Ba4Bi3LiO12 [Im-3m, No. 229], uniaxial strain ε = +1% along [111] by B3PW91 => calculated electronic band gap 2.34 eV
Hf2TeOH2Br2 [Pm] by evGW0@PBEsol => calculated electronic band gap 2.34 eV
Ba2MgZnN [P4/mmm] by DFT (PBEsol) => bulk modulus K 40 GPa
Fe2MgPd9 [I4/mmm, No. 139], I4/mmm configuration, 67% heteroatomic pairs by r2SCAN meta-GGA => calculated electronic band gap 0.00 eV
Pb4S5Zn [I4, No. 79] by PET-OMAD-S (machine-learned potential) => formation energy per atom -0.53 eV/atom
Ni3Pd3AgBi [Amm2], no spin by DFT (PBEsol) => average volume per atom 14.3 Å³/atom
O12OsY6 [R-3, No. 148] by LAK => mean density of states in a window of roughly ±0.4 eV centred on EF 0.195 states/eV per atom, spin polarisation of the electronic states near the Fermi level 99.38 %, largest atomic spin magnetic moment 1.682 Bohr magnetons
zirconium monosulfide (ZrS) [P4/nmm, No. 129], +3% (110) biaxial strain, out-of-plane dimension fixed by vdW-DF3-opt2 => calculated electronic band gap 0.00 eV [measured: unstrained ZrS (NaCl type, Fm-3m): band gap 0 eV (a metal, no gap)]
Hf3S5Te [P31m, No. 157] by HSE06+D3(BJ) (remark: doubtful: it includes the strain energy of another functional's geometry) => formation energy per atom -1.69 eV/atom
Sc2CrNi9 [P4/mmm], +1.5% uniaxial strain along [001], other dimensions held by PBEsol+SOC => net magnetic moment μ 0.07 μB per atom
H3PSe4 [Cm, No. 8] by r²SCAN+D3(BJ) (remark: doubtful) => unit-cell edge length a 6.987 Å, b 10.78 Å
Nb2Ir2GaBi [I-42d] by HSE12s (remark: without LO-TO splitting) => highest optical phonon frequency at Γ 256 cm⁻¹